DFT results

r²SCAN on r²SCAN+rVV10 geometries run on bare (111)-oriented iridium surface, surface Ir atom (bonded to H and 9 Ir; level with the adsorbate-free surface's top heavy atom; one of 2 alike) beside the adsorbed product of the step C5H5* → C5H4* + H* (earlier: Cp is adsorbed alone), adsorbate coverage of 0.98 per nm² (remark: the product may have lower forms) finished: Bader atomic charge q(Ir) in the electronic ground state = -0.03 e, net Bader charge of the core-ionized iridium atom, core-hole charge included = -0.19 e, CLS_max − CLS_min for Ir 4f7/2 over like atoms (initial state) = 0.07 eV
r2SCAN run on one additional Ir atom in an amorphous SiO2 network carrying one OH group per six Si atoms, charge 0 e, most stable site in each amorphous cell, cell-averaged (remark: the glass is a bond-switching model) finished: Bader charge on the Ir atom = 0.56 e, M_tot = 1 Bohr magnetons
r2SCAN run on NbC [Fm-3m], Ir migration by the vacancy mechanism, on C's site, paired with a vacancy of C finished: QTAIM (Bader) net atomic charge of Ir at the saddle point = -1.16 e, local magnetic moment on Ir in the transition state = 0 Bohr magnetons, relaxation volume ΔV_rel at the transition state = 19.1 Å3, shortest Ir-C interatomic distance at the saddle point = 2.03 angstrom, shortest Ir-Nb interatomic distance at the saddle point = 2.44 angstrom
r2SCAN run on orthorhombic RhSi [Pnma, No. 62], Ir_i migration, lattice parameters b < a < c finished: net atomic charge of Ir from Bader analysis, lowest-energy state = -1.51 e, magnetic moment of Ir in the lowest-energy state = 0 Bohr magnetons, relaxation volume in the lowest-energy state = 21.0 Å3, shortest Ir-Si distance in the lowest-energy state = 2.40 angstrom, shortest Ir-Rh distance in the lowest-energy state = 2.84 angstrom
r2SCAN run on amorphous Nb2O5 with one added Ir atom, charge +1 e, most stable site in each amorphous cell, cell-averaged (remark: a learned potential made the glass) finished: Bader charge on the Ir atom = 0.77 e, M_tot = 0.0 Bohr magnetons
r2SCAN run on CoSi2 [Fm-3m], Ir migration by the vacancy mechanism, starting from Ir on Si's site and a vacancy of Si, whose lowest pair has Ir moved to Co's site finished: net atomic charge of Ir from Bader analysis, lowest-energy state = -2.18 e, magnetic moment of Ir in the lowest-energy state = 0 Bohr magnetons, relaxation volume in the lowest-energy state = -2.0 Å3, shortest Ir-Si distance in the lowest-energy state = 2.36 angstrom, shortest Ir-Co distance in the lowest-energy state = 2.64 angstrom
r2SCAN run on amorphous LaAlO3 with one added Ir atom, charge state +1, averaged over cells (remark: a learned potential made the glass; an electronic state is unsure; a saddle is unconfirmed) finished: Bader charge of Ir at the transition state of migration = 0.20 e, total magnetic moment at the transition state of migration = 1 Bohr magnetons, nearest-neighbour distance of Ir at the migration saddle point = 1.90 angstrom, distortion energy of the amorphous matrix at the saddle point for migration = 4.30 eV
r2SCAN run on amorphous La2O3 with one added Ir atom, charge +3 e, most stable site in each amorphous cell, cell-averaged (remark: a learned potential made the glass) finished: Bader charge on the Ir atom = 1.14 e, M_tot = 2 Bohr magnetons
r2SCAN run on MoSi2 [I4/mmm], Ir on Mo's site finished: Bader charge on Ir = -1.29 e, Ir site moment, m(Ir) = 0 Bohr magnetons, defect relaxation volume = -1.2 Å3, shortest Ir-Si interatomic distance = 2.65 angstrom, shortest Ir-Mo interatomic distance = 3.17 angstrom
r2SCAN run on cubic Cu [Fm-3m, No. 225], cleavage fracture on a (100) plane decorated with Ir_Cu substitutional defects, 3.92 Ir atoms/nm² (1 per 4 primitive in-plane cells), charge-neutral supercell, cleavage plane between atomic layers 1.79 Å apart, Ir in the crystal prior to cleavage finished: Bader charge on Ir = -0.67 e, shortest Ir-Cu interatomic distance = 2.527 angstrom
r2SCAN run on an extra Ir atom in amorphous MgSiO3, charge 0, mean over cells (remark: a learned potential made the glass) finished: Bader charge of Ir in the initial state of the migration = -0.29 e, net magnetic moment (spin) before the hop = 1 Bohr magnetons, NN distance of Ir (initial state, IS, of the migration path) = 1.94 angstrom, E_strain(IS) of the amorphous host, migration = 3.24 eV
r2SCAN run on cubic TaC [Fm-3m, No. 225], Ir_i migration finished: QTAIM (Bader) net atomic charge of Ir at the saddle point = -0.44 e, local magnetic moment on Ir in the transition state = 0 Bohr magnetons, relaxation volume ΔV_rel at the transition state = 26.6 Å3, shortest Ir-C interatomic distance at the saddle point = 1.94 angstrom, shortest Ir-Ta interatomic distance at the saddle point = 2.17 angstrom